Computed values

When Ir(hfac)(CO)2 adsorbed on Ir(111) (hfac: hexafluoroacetylacetonate) is calculated with detailed balance with unit sticking on optB88-vdW//rev-vdW-DF2 (remark: the same calculation in rev-vdW-DF2 missed its lab check on binding energies), the log10 of the desorption rate constant in s⁻¹ at 200 °C is -10.7, the log10 of the desorption rate constant in s⁻¹ at 300 °C is -5.4 and the log10 of the desorption rate constant in s⁻¹ at 400 °C is -1.7. We ran TASK on near-interface oxygen vacancy in a-HfO2/a-In3GaZn2O8 (layer: amorphous In3GaZn2O8, distance from interface 2: 6.6 Å, bonded atoms: 1 Ga + 1 In + 1 Zn) (remark: one site in one model; a metastable level in HSE06; the glass itself may hold the carrier; the defect moves or rebonds away from this site; a nearby site is lower; a lower state of another sort isn't counted; not converged with the cell's size; a lower structure may be missing; the same calculation in HSE06 missed its lab check) and found that its Et − Ev (+2/+1), a-In3GaZn2O8 is 1.21 eV.